PBEsol+D3(BJ) run on ZnGaBi (110) (F-43m), 18.6 Å thick layer finished: work function = 4.22 eV
DFT-LDA run on ordered HfS1.5Te0.5 (Pm), nanosheet, 2L (remark: doubtful) finished: work function = 5.22 eV
DFT-LDA run on OsSbTe (010) (P2_1/c), 9.8 Å thick layer finished: work function = 4.77 eV
r2SCAN meta-GGA run on CdO, (10-10) film, about 13 Å thick, with Se for the outermost O finished: work function = 5.06 eV
vdW-DF3-opt2 run on TiRhCu (I4mm), (110) surface, 4.4 Å film finished: work function = 4.68 eV
mBEEF run on Mg2PdAu8 (110) (C2/m), 11.6 Å thick layer finished: work function = 4.58 eV
r2SCAN meta-GGA run on Y5Au4Al (110) (P4/mmm), 10.1 Å thick layer finished: work function = 3.41 eV
DFT (PBEsol) run on AsTe2, (0001)-oriented film, ca. 11 Å thick finished: work function = 5.12 eV